Formula  Symmetry  System  Theory  Remark  Initial-state C 1s core-level binding energy shift relative to the pristine crystal for an atom 3.2 Å from the defect center [eV]  Initial-state Si 2p core-level binding energy shift relative to the pristine crystal for an atom 3.2 Å from the defect center [eV]  Initial-state Si 2p core-level binding energy shift relative to the pristine crystal for an atom 3.3 Å from the defect center [eV]  Initial-state Si 2p core-level binding energy shift relative to the pristine crystal for an atom 3.4 Å from the defect center [eV]  Initial-state C 1s core-level binding energy shift relative to the pristine crystal for an atom 3.4 Å from the defect center [eV]  Initial-state Si 2p core-level binding energy shift relative to the pristine crystal for an atom 3.8 Å from the defect center [eV]
4H-SiC  P63mc  B on Si's site next to Be on Si's site, 4H polytype, charge -1, on the Si site with 4 C at 1.89 to 1.90 Å  r²SCAN  such values missed their lab check  -1.02  -0.53  -0.52  -0.45  0.39  -0.41